{"formula": "amorphous SiO₂ film surface with an areal OH density of 4.1/nm²", "case": "reaction O-H* + Hf(NMe2)4 → O-Hf(NMe2)3* + HNMe2 (Hf(NMe2)4 = tetrakis(dimethylamido)hafnium) at a full inhibitor layer of butanoic acid (bound by nPrCOOH + OH* → C4H7O2* + H2O; 3.4 per nm²), 1.45 nm² supercell, gas pressure 10 Pa", "xc": "transition-state theory on ωB97M-V//r2SCAN+rVV10", "remark": "not checked against measurements; an unconfirmed saddle; one patch of a glass that a learned potential made; the slab has a lower form; with estimated vibrations", "base-10 logarithm of the per-site net rate in s⁻¹ at 150 °C, assuming no competing reactions": -8.0, "base-10 logarithm of the per-site net rate in s⁻¹ at 250 °C, assuming no competing reactions": -7.4, "base-10 logarithm of the per-site net rate in s⁻¹ at 350 °C, assuming no competing reactions": -7.1}
{"formula": "clean Ru(0001) surface", "case": "reaction Et2S → C2H5S* + C2H5* (Et2S = diethyl sulfide), 1.01 nm² supercell, gas pressure 10 Pa", "xc": "transition-state theory on rev-vdW-DF2//r2SCAN+rVV10", "remark": "this method missed its lab check on sticking probabilities; a lower path may exist; with estimated vibrations", "base-10 logarithm of the per-site net rate in s⁻¹ at 150 °C, assuming no competing reactions": 3.6, "base-10 logarithm of the per-site net rate in s⁻¹ at 250 °C, assuming no competing reactions": 4.3, "base-10 logarithm of the per-site net rate in s⁻¹ at 350 °C, assuming no competing reactions": 4.2, "base-10 logarithm of the per-site net rate in s⁻¹ at 450 °C, assuming no competing reactions": 3.8}
{"formula": "amorphous Al₂O₃ film surface with an areal OH density of 7.2/nm²", "case": "reaction WF6 → WF5* + F* at a full inhibitor layer of acetic acid (bound by AcOH + OH* → C2H3O2* + H2O; 5.4 per nm²), 1.11 nm² supercell, gas pressure 10 Pa", "xc": "transition-state theory on r2SCAN+rVV10", "remark": "not checked against measurements; from a constrained structure, not a true saddle; one patch of a glass that a learned potential made; other bonds change too; the product can fall back, so it assumes a further step that takes 1 s; the reference layer relaxed to a lower form; the slab has a lower form; with estimated vibrations", "base-10 logarithm of the per-site net rate in s⁻¹ at 250 °C, assuming no competing reactions": -15.6, "base-10 logarithm of the per-site net rate in s⁻¹ at 400 °C, assuming no competing reactions": -15.0, "base-10 logarithm of the per-site net rate in s⁻¹ at 550 °C, assuming no competing reactions": -14.7}
{"formula": "aminated monoclinic HfO2(001), with 3.8 bridging NH2 and 3.8 bridging OH per nm²", "case": "reaction NH2* + aniline → NHPh* + NH3, 1.06 nm² cell, gas at 10 Pa", "xc": "transition-state theory on rev-vdW-DF2//r2SCAN+rVV10", "remark": "this method missed its lab check on sticking probabilities; the slab has a lower form", "base-10 logarithm of the per-site net rate in s⁻¹ at 150 °C, assuming no competing reactions": -0.8, "base-10 logarithm of the per-site net rate in s⁻¹ at 250 °C, assuming no competing reactions": -0.8, "base-10 logarithm of the per-site net rate in s⁻¹ at 350 °C, assuming no competing reactions": -0.7, "base-10 logarithm of the per-site net rate in s⁻¹ at 450 °C, assuming no competing reactions": -0.7}